First-principles data

Rb (elemental rubidium) (space group I4_1/amd) by DFT-r2SCAN => mean Rb Bader volume 97.5 Å³
NaTlCl2 (space group R-3m) by r²SCAN+rVV10 => mean Na Bader volume 9.3 Å³, mean Tl Bader volume 30.4 Å³, mean Cl Bader volume 32.9 Å³
Sr2GaVO6 (space group Fm-3m) by DFT-r2SCAN => mean Sr Bader volume 15.0 Å³, mean Ga Bader volume 6.6 Å³, mean V Bader volume 6.1 Å³, mean O Bader volume 11.8 Å³
RaIn2I8 (space group C2/m) by r²SCAN+rVV10 => mean Ra Bader volume 35.6 Å³, mean In Bader volume 21.4 Å³, mean I Bader volume 53.1 Å³